Calculated properties

gaseous SnBrI2, name: bromodiiodotin by G0W0@ωB97X-D3(BJ)//ωB97X-D3(BJ) (remark: not checked against measurements) -> electron binding energy of occupied level 7, numbered downward from the highest with degenerate levels taken together 10.9 eV, electron binding energy of occupied level 8, numbered downward from the highest with degenerate levels taken together 11.2 eV, electron binding energy of occupied level 9, numbered downward from the highest with degenerate levels taken together 11.5 eV, electron binding energy of occupied level 10, numbered downward from the highest with degenerate levels taken together 11.8 eV, electron binding energy of occupied level 11, numbered downward from the highest with degenerate levels taken together 12.0 eV, electron binding energy of occupied level 12, numbered downward from the highest with degenerate levels taken together 12.1 eV
gaseous VCl3(NCO), name: trichloro(isocyanato)vanadium by G0W0@ωB97X-D3(BJ)//ωB97X-D3(BJ) (remark: not checked against measurements) -> electron binding energy of occupied level 7, numbered downward from the highest with degenerate levels taken together 13.0 eV, electron binding energy of occupied level 8, numbered downward from the highest with degenerate levels taken together 13.0 eV, electron binding energy of occupied level 9, numbered downward from the highest with degenerate levels taken together 13.3 eV, electron binding energy of occupied level 10, numbered downward from the highest with degenerate levels taken together 13.4 eV, electron binding energy of occupied level 11, numbered downward from the highest with degenerate levels taken together 13.6 eV, electron binding energy of occupied level 12, numbered downward from the highest with degenerate levels taken together 13.6 eV
gaseous SiMe3(OtBu), name: (tert-butoxy)trimethylsilane by G0W0@ωB97X-D3(BJ)//ωB97X-D3(BJ) -> electron binding energy of occupied level 7, numbered downward from the highest with degenerate levels taken together 13.6 eV, electron binding energy of occupied level 8, numbered downward from the highest with degenerate levels taken together 14.0 eV, electron binding energy of occupied level 9, numbered downward from the highest with degenerate levels taken together 14.4 eV, electron binding energy of occupied level 10, numbered downward from the highest with degenerate levels taken together 14.9 eV, electron binding energy of occupied level 11, numbered downward from the highest with degenerate levels taken together 15.6 eV, electron binding energy of occupied level 12, numbered downward from the highest with degenerate levels taken together 16.6 eV
gaseous Ti(OMe)3(OSiMe3), name: trimethoxo(trimethylsiloxo)titanium by G0W0@ωB97X-D3(BJ)//ωB97X-D3(BJ) (remark: not checked against measurements) -> electron binding energy of occupied level 7, numbered downward from the highest with degenerate levels taken together 12.8 eV, electron binding energy of occupied level 8, numbered downward from the highest with degenerate levels taken together 13.4 eV, electron binding energy of occupied level 9, numbered downward from the highest with degenerate levels taken together 13.7 eV, electron binding energy of occupied level 10, numbered downward from the highest with degenerate levels taken together 14.2 eV, electron binding energy of occupied level 11, numbered downward from the highest with degenerate levels taken together 15.1 eV, electron binding energy of occupied level 12, numbered downward from the highest with degenerate levels taken together 15.4 eV